DFT results

When K1 P2 (space group #227) is calculated with DFT (PBEsol), the computed energy gap is 0.00 eV. We ran DFT (PBE) on Bi1 In1 Nb1 (space group #9) and found that its mean density of states in a window of roughly ±0.4 eV centred on EF is 0.617 states/eV per atom. We ran HSE06@PBE on CsBiZr2O6 (space group P4/mmm) and found that its computed minimum vertical band gap is 4.011 eV. When N3 Nb1 Zr2 (space group #139) is calculated with WC, the mean density of states in a window of roughly ±0.2 eV centred on EF is 0.402 states/eV per atom. When NaLiO2 (space group P3m1) is calculated with r2SCAN meta-GGA, the computed energy gap is 2.55 eV. When Ga1 O3 Sc1 (space group #161) (+1.6% uniaxial deformation along [11-20]) is calculated with DFT (PBE), the computed minimum vertical band gap is 3.533 eV. When Co3 Ge2 Pd2 Si3 (space group #65) is calculated with SevenNet-l3i5 (machine-learned potential), the frequency of the lowest Γ-point optical mode (negative values denote imaginary frequencies) is -112.6 cm-1. When ordered Sn₀.₂₅Ge₀.₇₅Se (space group #65) is calculated with PET-OMAD-S (machine-learned potential), the frequency of the lowest Γ-point optical mode (negative values denote imaginary frequencies) is -86.98 cm-1. When Tl2Te5 (space group I4/m) is calculated with SCAN (remark: doubtful), the effective mass of electrons is 0.15 mₑ. When B1 Ru1 V1 (space group #51) is calculated with DFT (PBE), the E_f is -0.54 eV per atom. We ran DFT (PBEsol) on TiMoGe2Si2 (space group C2) (-1.2% biaxial strain in the (100) plane) and found that its computed energy gap is 0.00 eV. We ran PBE+U on Co1 Li1 O4 Pb1 (space group #74) and found that its largest local magnetic moment (spin contribution) is 0.000 μ_B. We ran DFT (PBEsol) on ordered W₀.₆₂₅Mo₀.₃₇₅ (space group #155) and found that its cell volume per atom is 15.8 Å^3/atom. When Al3 C5 Hf3 (space group #194) is calculated with r2SCAN meta-GGA, the E_f is -0.77 eV per atom. We ran r2SCAN+D3(BJ) on ordered Ga₀.₂₅Al₀.₇₅P₀.₅Sb₀.₅ (space group #115) (+3% (001) biaxial strain, out-of-plane dimension fixed) and found that its harmonic mean of the directional hole effective masses is 0.226 mₑ, its strain energy Es is 21.32 meV atom⁻¹ and its direction-averaged in-plane stress σip (positive for tension) is 4.402 GPa. We ran DFT (PBEsol) on Hf1 O5 W1 (space group #6) ((100) in-plane biaxial strain of -3%) and found that its d_max from W to its first coordination shell is 2.149 Å and its strain along the (100) plane normal is 1.809 %. When cubic RbPbBr₃ (space group #221) (under 2 GPa) is calculated with DFT (PBE), the cell volume per atom is 39.0 Å^3/atom. When O6 Ru1 Sr2 Ti1 (space group #123) (fixed Ba₂TiRuO₆ cell) is calculated with MACE-MPA-0 (machine-learned potential) (remark: without LO-TO splitting), the highest phonon wavenumber at q = 0 (without LO–TO splitting) is 570 cm-1. We ran PBE+D4 on Bi1 Ga4 Sb3 (space group #115) (remark: without LO-TO splitting) and found that its highest phonon wavenumber at q = 0 (without LO–TO splitting) is 251 cm-1. We ran PBE+D3(BJ) on Si2N2O (space group Cmc21) (+0.5% uniaxial strain along [001]) and found that its computed energy gap is 5.02 eV. When ordered Mg₀.₂₅Zn₀.₇₅Te (space group #8) is calculated with DFT (PBEsol), the cell volume per atom is 29.2 Å^3/atom. When B1 AlP is calculated with DFT (PBEsol), the cell volume per atom is 16.0 Å^3/atom. We ran DFT (PBE) on 2H-ZnS (wurtzite-type initial configuration) and found that its energy relative to the P63mc phase is 1.36 meV atom⁻¹. We ran DFT (PBEsol) on ordered In₀.₅Ga₀.₅P₀.₇₅Sb₀.₂₅ (space group #38) (remark: doubtful) and found that its Voigt–Reuss–Hill shear modulus is 33.66 GPa, its Young's modulus E in the Hill approximation is 86.02 GPa, its Poisson's ratio (Hill) is 0.278, its Vickers hardness (empirical model) is 5.083 GPa, its aggregate compressional wave velocity VP is 4.723 km/s and its isotropic aggregate VS is 2.620 km/s.